Computed values

## zinc-blende AlAs (F-43m), O on As's site next to interstitial H, charge +2, Cs symmetry, local vibrational mode: the 5th highest of 7
r2SCAN results
fractional contribution to the mode's kinetic energy from the larger contributor of 2 aluminum atoms 1.93 Å from the defect's oxygen: 0.28
KE(Al)/KE(mode) for Al at 1.93 Å from defect O (lower ratio of 2 such atoms): 0.28
fraction of the mode's kinetic energy localized on the defect's O atom: 0.26
fraction of the mode's kinetic energy localized on the defect's H atom: 0.03
vibration angle of the defect's O atom from a ⟨100⟩ direction: 23 °

## hexagonal GaN, pair made of a Si atom occupying a Ga lattice site and a Li atom occupying a Ga lattice site, charge 0, Cs symmetry, local vibrational mode: the 6th highest of 11, in a phonon gap
r2SCAN results
fraction of the mode's kinetic energy localized on the defect's Li atom: 0.32
fraction of the mode's kinetic energy localized on the defect's Si atom: 0.15
fractional contribution to the mode's kinetic energy from the larger contributor of 2 nitrogen atoms 1.97 Å from the defect's lithium: 0.09
KE(N)/KE(mode) for N at 1.97 Å from defect Li (lower ratio of 2 such atoms): 0.08
squared amplitude of the normalised mass-weighted eigenvector on one N atom at a distance of 1.73 Å from the defect Si: 0.07
fraction of the mode's kinetic energy on an N atom 1.79 Å from the defect's Si (largest fraction among 3 such atoms): 0.03

## 3C-CSi (F-43m), pair made of a C-on-Si antisite and a C-on-Si antisite, 3C polytype, charge +1, Cs symmetry, local vibrational mode: the highest of 5
r2SCAN results
remark: may lie within the host's longitudinal optical band
share of the mode's kinetic energy on the defect's C with the shorter distance to its nearest C: 0.52
fraction of the mode's kinetic energy on one C atom 1.54 Å from the defect C (largest among 3 such atoms): 0.15
proportion of the mode's vibrational kinetic energy localised on one C neighbour 1.54 Å from the C of the defect (2nd highest of 3 such neighbours): 0.09
mode kinetic energy fraction on the 3rd largest contributor of the 3 C neighbours 1.54 Å from the defect's C: 0.08
angle of the motion from a ⟨111⟩ direction for the defect's C with the shorter distance to its nearest C: 21 °

## hexagonal BN, pair made of a H interstitial defect and an O atom occupying a N lattice site, at the measured lattice, charge +1, Cs symmetry, local vibrational mode: the only one, mainly a stretch of B-H
r2SCAN results
fraction of the mode's kinetic energy localized on the defect's H atom: 0.84
mode KE fraction on one B (1.32 Å from defect H): 0.03
polar angle θ of the displacement relative to c (defect H): 1 °